rhombohedral Ag2Cl6Te (R-3, no. 148), sheet, 1 ML by PBEsol+D3(BJ) -> ionization potential 6.76 eV
CoOsF6 (R-3), (11-20) surface, 7.8 Å film by HISS -> ionization potential 8.99 eV
monoclinic CdCu2GeS3Se(010) surface (Cm, no. 8), d_slab = 11.7 Å by HSE03 -> ionization potential 6.16 eV
tetragonal CuFSSr(100) surface (P4/nmm, no. 129), d_slab = 17.5 Å by HISS -> ionization potential 4.66 eV
monoclinic ordered MoSe0.5Te1.5 (P2/m, no. 10), sheet, layer count 4 by HSE12 -> ionization potential 5.32 eV
monoclinic ordered In0.25Al0.75Sb(010) surface (Cm, no. 8), d_slab = 4.4 Å by HSE -> ionization potential 5.46 eV
monoclinic GaInSe3 (P21/m, no. 11), sheet, layer count 2 by rVV10 -> ionization potential 6.01 eV
cubic HLaO(110) surface (F-43m, no. 216), d_slab = 6.0 Å by GGA-PBEsol -> ionization potential 4.08 eV
RbTlS (P3m1), (11-20) surface, 8.6 Å film by r2SCAN+D3(BJ)-ATM -> ionization potential 3.62 eV
monoclinic MnPtSe4 (C2/m, no. 12), sheet, 1 ML by TM (remark: not the ground state) -> ionization potential 5.35 eV
orthorhombic AlHg2KS4(010) surface (I222, no. 23), d_slab = 11.2 Å by HSE -> ionization potential 6.87 eV
orthorhombic ordered Sc0.75In0.25N(001) surface (Pmmn, no. 59), d_slab = 12.7 Å by LDA -> ionization potential 4.56 eV
monoclinic S2SnSr(010) surface (P21/m, no. 11), d_slab = 8.3 Å by PBEsol+D3(BJ) -> ionization potential 4.19 eV
trigonal CsHNaP(11-20) surface (P3m1, no. 156), d_slab = 5.1 Å by r²SCAN -> ionization potential 1.90 eV
rhombohedral LuPo2Tl(11-20) surface (R-3m, no. 166), d_slab = 8.8 Å by HSE -> ionization potential 4.81 eV
orthorhombic BeSSe2Zn2(100) surface (Imm2, no. 44), d_slab = 3.8 Å by GGA-PBEsol -> ionization potential 5.79 eV
LiAuH2 (R-3m), (11-20) surface, 11.0 Å film by sX-LDA -> ionization potential 5.57 eV
orthorhombic ordered Cd0.5Zn0.5O(100) surface (Pna21, no. 33), d_slab = 8.8 Å by optPBE-vdW -> ionization potential 5.66 eV
W2SnS4Se2, neutral Sn-on-Se antisite (8-fold site) in a sheet, 27-atom cell by GGA-PBEsol (remark: doubtful) -> ionization potential 5.18 eV
Ca2SnSe4 (Pbam), (010) surface, 17.5 Å film by TASK -> ionization potential 5.34 eV
Ga4AlP3As2 (R3m), (11-20) surface, 7.8 Å film by r2SCAN+SOC -> ionization potential 5.52 eV
orthorhombic thallium(I) bromide, sheet, layer count 4 by TM -> ionization potential 5.12 eV
AgEuFSe, (101) film, ca. 11 Å thick by HSE -> ionization potential 4.77 eV
monoclinic Br6CuRu (C2/m, no. 12), sheet, 1 ML by HSE06+D3(BJ) (remark: doubtful: this k-mesh is coarse for a metal) -> ionization potential 6.94 eV